First-principles data

Within r2SCAN+rVV10, the reaction O-SiH2(SiH3)* + NH3 → O-SiH2(NH2)* + SiH4 (co-reactant's ligand exchange; following O-H* + Si3H8 → O-SiH2(SiH3)* + SiH4; the grafted Si is bonded to one O of the surface) on α-cristobalite SiO2(101) with 4.9 single silanols per nm² (1.63 nm² cell) (remark: so low a frequency is only rough) is found to have a lower limit for the imaginary reaction-coordinate frequency of the activated complex of 199 cm^-1.
The etch step (*Si)2SiCl2 + Cl2(g) → (*Si)SiCl3 + *SiCl (Cl2 breaking the Si-Si back bond; once the site has reacted with 1 Cl2) on chlorine-passivated Si0.5Ge0.5(100)-2×1 surface with a single Cl bonded to every dimer atom (at the Si that starts bonded to Cl at 2.04, Cl at 2.06, Si at 2.33 and Si at 2.33 Å, whose 2.33 Å bond breaks, 1.22 nm² cell) was studied in r2SCAN+rVV10 (remark: includes the strain of a crowded layer; one random arrangement of the alloy; so low a frequency is only rough), where its lower limit for the imaginary reaction-coordinate frequency of the activated complex equals 100 cm^-1.
The etch step CF4(g) → CF2 (on 1 N) + 2 F (each on 1 Al), with the surface's Al-N formed, and Al-N parted (CF4 breaking its C-F bond) on clean AlN(10-10) (0.93 nm² cell) was studied in r2SCAN+rVV10 (remark: crowded by its periodic images; so low a frequency is only rough), where its lower limit for the imaginary reaction-coordinate frequency of the activated complex equals 169 cm^-1.
The etch step (*Ge)2(*GeH)GeBr + H2O(g) → (*Ge)2GeBr(OH) + *GeH2 (H2O breaking the Ge-Ge dimer bond) on Ge(100)-(2×1), with one H on each dimer atom (1.28 nm² cell) was studied in r2SCAN+rVV10 (remark: so low a frequency is only rough), where its lower limit for the imaginary reaction-coordinate frequency of the activated complex equals 130 cm^-1.